First-principles data

C₆H₅ClN₂ in P1̄, #2 by LDA → calculated smallest direct gap 2.365 eV